Simulation summary

Co (0001), bare, tricarbonyl(trimethylenemethane)ruthenium adsorbed on a full inhibitor layer of trimethoxy(propyl)silane (bound by Si(nPr)(OMe)3 → SiC6H15O3* + ½ H2; 1.4 per nm²), A = 1.47 nm² per cell / r2SCAN+rVV10 (remark: it binds more strongly between the inhibitors) / closest O···Co contact, O of the molecule to Co of the surface: 3.05 Å / Ru height of the precursor above the pristine layer's top heavy atom: 1.3 Å / net charge of the adsorbed molecule by Bader charge analysis: -0.04 e